Calculated properties

exchange reaction Nb(CH3O)5(g) + Zn(C2H5)2(g) → Nb(C2H5)(CH3O)4(g) + Zn(C2H5)(CH3O)(g) / PBE0-D3(BJ) on a saddle from the learned potential OrbMol-v2 (remark: not checked against measurements; DFT didn't confirm this saddle) / relative electronic energy ΔE of the singlet TS (separated reactants as zero): -42.5 kJ/mol